Calculated properties

Within r²SCAN, a (001)-oriented Rh2GaAs surface [#31] is found to have a surface energy γ of 1.49 J m-2.